Calculated properties

[optB88-vdW] D022 Pd3In, +1.5% [110] uniaxial strain: mean density of states in a window of roughly ±0.2 eV centred on EF = 0.399 states/eV per atom, Fermi velocity averaged over the Fermi surface = 6.549 10⁵ m/s, E_strained − E_unstrained = 1.095 meV per atom, σ (uniaxial, tension positive) = 1.293 GPa